DFT results

HSE06 predicts that C$_{4}$PbSi$_{3}$ (No. 156) has a computed min. direct gap of 2.125 eV.
LDA predicts that Al$_{3}$NPSb (No. 156) has a computed band gap of 0.00 eV.